Formula & Symmetry & System & Functional & Remark & Result \\
\hline
ordered In$_{0.5}$Al$_{0.5}$P$_{0.5}$Sb$_{0.5}$ & No. 156 & (11$\bar{2}$0) facet, 4.2 Å film & DFT-HSE06 & - & computed direct band gap 2.389 eV \\
ordered Cd$_{0.875}$Zn$_{0.125}$Te & No. 156 & $\mathrm{O_{i}}$[0] center, 48-atom cell & DFT-HSE06 & - & computed largest gap near E$_{F}$ 1.571 eV; computed E$_{LUMO}$ − E$_{HOMO}$ 1.571 eV \\
Sc5Si3 & P63/mcm & Cd substituting for Sc (15-fold site), 1 in 20 & DFT-r2SCAN & - & a-axis length 7.870 Å; lattice constant c 5.856 Å; ⟨d$_{NN}$⟩ (dopant site, 15-fold coordination) 3.275 Å; change in cell volume per atom -0.094 % \\
Ag4CuIn3 & P3m1 & neutral In vacancy (site 2 of 3), 32-atom cell, from the pure elements & DFT-PBEsol & doubtful: the cells may differ in a second way, such as a distortion that only some of them made, so their differences needn't come from the stated change & E$_{f}$ 0.44 eV \\
Ni2SiO4 & Fd-3m & Hf substituting for Ni, 1 in 8 & HISS & doubtful & computed largest gap near E$_{F}$ 2.075 eV \\
Mn3FeCo4 & P4/mmm & neutral Co-on-Fe antisite, 32-atom cell & DFT-r2SCAN & - & mean outward relaxation of the nearest neighbours around the defect -0.020 Å; maximum displacement of a host atom from its unrelaxed position 0.021 Å \\
Eu$_{2}$PBr & No. 166 & - & DFT-HSE06 & - & largest atomic spin magnetic moment 6.909 Bohr magnetons \\
Ba$_{2}$Bi$_{2}$S$_{5}$ & No. 12 & (110) facet, 9.7 Å film & r2SCAN+SOC & doubtful: it includes the strain energy of another functional's geometry & surface energy γ 0.35 J/m^2 \\